First-principles data

| Formula | System | Method | Remark | Result |
|---|---|---|---|---|
| aqueous oxidation of the Si-C bond of Si(OH)3-CH2SiH3 (a cluster model of SiC or SiCO) by H2SO5 | 3 more explicit waters, c(etchant) = 1 mol/L, etchant preassembled, oxidation in multiple steps | PBE0-D3(BJ)/SMD//B3LYP-D4 | this method missed its lab check; the change with temperature is unreliable | log10 of the Eyring rate per bond in s⁻¹ (80 °C, 1 mol/L of preassociated etchant) -7.5; log10 of the Eyring rate per bond in s⁻¹ (130 °C, 1 mol/L of preassociated etchant) -6.2 |
| reaction Si(CH₃)₃-OSi(OH)₃ + NH₂O⁻ (aqueous Si–O cleavage, cluster model for silylated oxides or low-k films) | extra explicit waters: 3, etchant: 1 M, mechanism: associative | r2SCAN-D4/SMD//B3LYP-D4 | this method missed its lab check; the change with temperature is unreliable | log10 of the Eyring rate per bond in s⁻¹ (80 °C, 1 mol/L of etchant) -1.4 |
| aqueous-phase Si–C scission by F⁻ in the Si(OH)₃-CH₂SiH₃ cluster model of SiC or SiCO | extra explicit waters: 2, etchant: 1 M, mechanism: associative | r2SCAN-D4/SMD//B3LYP-D4 | this method missed its lab check; the change with temperature is unreliable | log10 of the Eyring rate per bond in s⁻¹ (80 °C, 1 mol/L of etchant) -4.4 |
| the aqueous cleavage of the Si-N bond of Si(NHSiH3)2F-NHSiH3 (a cluster model of silicon nitride) by acid hydrolysis with H3O⁺ | 3 further explicit waters, etchant at 1 mol/L, associative path | PBE0-D3(BJ)/SMD//B3LYP-D4 | this method missed its lab check; the change with temperature is unreliable; ωB97M-V's Si-N barriers are far below those from measured etch rates | log10 of the Eyring rate per bond in s⁻¹ (80 °C, 1 mol/L of etchant) 4.1; log10 of the Eyring rate per bond in s⁻¹ (160 °C, 1 mol/L of etchant) 4.1 |
| breaking of the Ge-O bond in a cluster model of GeO₂, Ge(OH)₃-OGeH₃, on reaction with H₃PO₄ in the aqueous phase | extra explicit waters: 3, etchant: 1 M, mechanism: associative | ωB97M-V/C-PCM//B3LYP-D4 | this method missed its lab check; the change with temperature is unreliable | log10 of the Eyring rate per bond in s⁻¹ (80 °C, 1 mol/L of etchant) 6.6; log10 of the Eyring rate per bond in s⁻¹ (160 °C, 1 mol/L of etchant) 5.5 |
| attack of aqueous Cl⁻ on the oxide of SiGe (modeled by the Ge(OH)₃-OSiH₃ cluster) with rupture of the Ge–O bond | extra explicit waters: 3, etchant: 1 M, mechanism: associative | LC-ωPBE-D3(BJ)/SMD//B3LYP-D4 | this method missed its lab check; the change with temperature is unreliable | log10 of the Eyring rate per bond in s⁻¹ (80 °C, 1 mol/L of etchant) -1.0 |
| the aqueous cleavage of the Si-Ge bond of Si(OSiH3)(GeH3)2-GeH3 (a cluster model of SiGe under its native oxide) by HF | 3 further explicit waters, etchant at 1 mol/L, associative path | LC-ωPBE-D3(BJ)/SMD//B3LYP-D4 | this method missed its lab check; the change with temperature is unreliable; ωB97M-V's barriers for Ge and SiGe are far above those from measured etch rates | log10 of the Eyring rate per bond in s⁻¹ (80 °C, 1 mol/L of etchant) -2.7 |
| the aqueous cleavage of the Ge-O bond of Ge(OH)3-OSiH3 (a cluster model of SiGe's oxide) by HO2⁻ (keeping its O-O bond) | 3 further explicit waters, etchant at 1 mol/L, associative path | PBE0-D3(BJ)/SMD//B3LYP-D4 | this method missed its lab check; the change with temperature is unreliable | log10 of the Eyring rate per bond in s⁻¹ (80 °C, 1 mol/L of etchant) 6.9 |
| aqueous cleavage of the Ge-O bond of GeH(GeH3)2-OH (a cluster model of germanium) by F⁻ | extra explicit waters: 3, etchant: 1 M, mechanism: associative | r2SCAN-D4/SMD//B3LYP-D4 | this method missed its lab check; the change with temperature is unreliable; rough, as its top isn't a saddle | log10 of the Eyring rate per bond in s⁻¹ (80 °C, 1 mol/L of etchant) -0.9 |
| the aqueous cleavage of the Ge-S bond of Ge(OH)3-SGeH3 (a cluster model of sulfur-passivated germanium) by HF | 3 further explicit waters, etchant at 1 mol/L, associative path | r2SCAN-D4/SMD//B3LYP-D4 | this method missed its lab check; the change with temperature is unreliable; a lower path may exist | log10 of the Eyring rate per bond in s⁻¹ (80 °C, 1 mol/L of etchant) 2.1 |
| Sn–O bond-breaking reaction of HBr with the Sn(CH₃)(OH)₂-OSn(OH)₂CH₃ cluster (Sn-oxo photoresist model) in water | reactants plus 3 explicit H2O, preformed etchant complex conc. 1 M, incoming group attaches to the metal first | ωB97M-V/C-PCM//B3LYP-D4 | this method missed its lab check; the change with temperature is unreliable; rough, as its top isn't a saddle; the metal has fewer neighbors than in many solids, so may react far more easily than its film; the metal may hold too few waters; ωB97M-V's barriers on metals are below measured ones; forms with a further bridge, which can be much lower, were left out | log10 of the Eyring rate per bond in s⁻¹ (80 °C, 1 mol/L of preassociated etchant) 4.8 |
| SiON wet-etch step in which H₃PO₄ cleaves the Si-N bond of the model cluster Si(OSiH₃)₂(NH₂)-NHSiH₃ in water | extra explicit waters: 3, etchant: 1 M, mechanism: associative | PBE0-D3(BJ)/SMD//B3LYP-D4 | this method missed its lab check; the change with temperature is unreliable; probably overstates the barrier, as another protonated group would leave first; ωB97M-V's Si-N barriers are far below those from measured etch rates | log10 of the Eyring rate per bond in s⁻¹ (80 °C, 1 mol/L of etchant) 7.7; log10 of the Eyring rate per bond in s⁻¹ (160 °C, 1 mol/L of etchant) 6.5 |